Calculated properties

According to r2SCAN meta-GGA, AlAuPt2 (P4/mmm) has a ρλ figure of merit along the worst transport axis of 56.8 ×10⁻¹⁶ Ω m².
According to r2SCAN meta-GGA, Au2Pd2Sn4Sr3 (Immm) has a ρλ figure of merit along the worst transport axis of 41.3 ×10⁻¹⁶ Ω m².
At the r2SCAN meta-GGA level, Ge2Rh3Sr (Imma) shows a ρλ figure of merit along the worst transport axis of 53.0 ×10⁻¹⁶ Ω m².
At the r2SCAN meta-GGA level, NbW5 (Cmmm) shows a ρλ figure of merit along the worst transport axis of 11.1 ×10⁻¹⁶ Ω m².
At the r2SCAN meta-GGA level, Fe3Mn (I4/mmm) shows a ρλ figure of merit along the worst transport axis of 21.4 ×10⁻¹⁶ Ω m² and a spin polarization P of the electric current of 23 %.
At the r2SCAN meta-GGA level, Ca3Ni2 (R-3) shows a ρλ figure of merit along the worst transport axis of 42.3 ×10⁻¹⁶ Ω m².
According to r2SCAN meta-GGA, FeGa5U (P4/mmm) has a ρλ figure of merit along the worst transport axis of 27.6 ×10⁻¹⁶ Ω m².
At the r2SCAN meta-GGA level, BaCa2YAu4 (R-3m) shows a ρλ figure of merit along the worst transport axis of 36.0 ×10⁻¹⁶ Ω m².